{"compound": "rock salt BaO", "system": "V_Ba center, under the most favorable growth conditions for the defect", "method": "r²SCAN with HSE06 band edges", "defect formation energy with E_F halfway between the VBM and CBM [eV]": 0.58}